At the SevenNet-0+D3(BJ) (machine-learned potential) level, ThOHCl (space group R-3m) shows an energy of formation of -2.5 eV/atom.

At the PBEsol+D3(BJ) level, Cd<sub>3</sub>BeS<sub>4</sub> (space group P-43m) shows an energy of formation of -0.7 eV/atom.

According to HSE, CuV<sub>3</sub>Hf<sub>2</sub> (space group R-3m) (remark: doubtful: it includes the strain energy of another functional's geometry) has an energy of formation of 0.0 eV/atom.

According to r²SCAN, ordered SnPbS<sub>0.5</sub>SeTe<sub>0.5</sub> (space group Pmm2) has an energy of formation of -0.5 eV/atom.

According to vdW-DF2, SnCdF<sub>6</sub> (space group P312) has an energy of formation of -2.5 eV/atom.

According to rMS-RPBEl, CdCu<sub>2</sub>Zr (space group Fm-3m) has an energy of formation of -0.2 eV/atom.

At the AM05 level, CuPt<sub>2</sub>Ti (space group I4/mmm) (remark: doubtful: it includes the strain energy of another functional's geometry) shows an energy of formation of -0.8 eV/atom.

According to DFT-LDA, WSnS2Se2 (space group R3m) has an energy of formation of -0.4 eV/atom.

According to GGA-PBEsol, Ga2BP3 (space group Imm2) has an energy of formation of -0.3 eV/atom.

At the GGA-PBEsol level, SrPtSb-type PtBaAs shows an energy of formation of -1.0 eV/atom.

At the DFT-LDA level, Ga<sub>2</sub>Se<sub>2</sub>Te (space group R-3m) shows an energy of formation of -0.3 eV/atom.

According to N12, VTiZrSi<sub>6</sub> (space group Cm) has an energy of formation of -0.6 eV/atom.

According to r²SCAN+rVV10, PtZr<sub>2</sub>S<sub>2</sub>Se<sub>4</sub> (space group P3m1) has an energy of formation of -1.2 eV/atom.

According to GGA-PBEsol, Pt<sub>3</sub>Pd<sub>2</sub>NiSb<sub>6</sub> (space group R-3) has an energy of formation of -0.4 eV/atom.

At the BEEF-vdW level, SnCdMg<sub>2</sub>Te<sub>4</sub> (space group P2/m) shows an energy of formation of -0.5 eV/atom.

According to GGA-PBEsol, ordered Hg<sub>0.2</sub>Mg<sub>0.8</sub>S<sub>0.4</sub>Te<sub>0.6</sub> (space group R3m) has an energy of formation of -0.9 eV/atom.

According to HSE, Ni<sub>2</sub>Ir<sub>3</sub>La (space group P6/mmm) (remark: doubtful: it includes the strain energy of another functional's geometry) has an energy of formation of -0.4 eV/atom.

At the GAM level, dimolybdenum carbide (space group R-3m) shows an energy of formation of 0.2 eV/atom. In experiments on Mo2C (phase not stated), the formation enthalpy is -10.9 kcal/mol, or -0.158 eV/atom (298 K).

According to GGA-PBEsol, ordered In<sub>2.5</sub>Ga<sub>0.5</sub>N<sub>2</sub>As (space group P1) has an energy of formation of 0.0 eV/atom.

According to TM, ScAu2Sn (space group I4/mmm) (remark: doubtful: it includes the strain energy of another functional's geometry) has an energy of formation of -0.6 eV/atom.

According to r²SCAN, AlGa<sub>2</sub>P<sub>2</sub>As (space group I-4m2) has an energy of formation of -0.6 eV/atom.

At the r²SCAN level, BeCd<sub>4</sub>S<sub>5</sub> (space group I-4m2) shows an energy of formation of -0.8 eV/atom.

At the MS2 level, Ge<sub>3</sub>Si<sub>2</sub>C<sub>3</sub> (space group Fmm2) shows an energy of formation of 0.3 eV/atom.

At the PET-OMat-S (machine-learned potential) level, AuBa<sub>2</sub>N (space group R-3m) shows an energy of formation of -0.5 eV/atom.

At the r²SCAN level, TaHf<sub>3</sub>As (space group Pm-3m) shows an energy of formation of 0.3 eV/atom.

At the PET-MAD-S 1.6 (machine-learned potential) level, ordered Ba<sub>0.5</sub>Sr<sub>0.5</sub>AgP (space group P-3m1) shows an energy of formation of -0.9 eV/atom.

At the r²SCAN level, ordered TaIn<sub>0.5</sub>Al<sub>0.5</sub> (space group I-4m2) shows an energy of formation of 0.0 eV/atom.

According to GGA-PBEsol, I4ORbTa (space group No. 5) (remark: doubtful: it includes the strain energy of another functional's geometry) has an energy of formation of -1.4 eV/atom.

According to SevenNet-l3i5 (machine-learned potential), Ca2YAgSe4 (space group P2/m) has an energy of formation of -1.6 eV/atom.

According to PET-OMAD-S (machine-learned potential), GaAlLaCaSi<sub>2</sub> (space group C2/m) has an energy of formation of -0.5 eV/atom.

At the PET-OMat-S (machine-learned potential) level, MgCuAgSiTe<sub>4</sub> (space group I-4) shows an energy of formation of -0.3 eV/atom.

At the DFT-LDA level, Ca<sub>2</sub>CN<sub>2</sub>F<sub>2</sub> (space group P-3m1) (remark: doubtful: it includes the strain energy of another functional's geometry) shows an energy of formation of -2.4 eV/atom.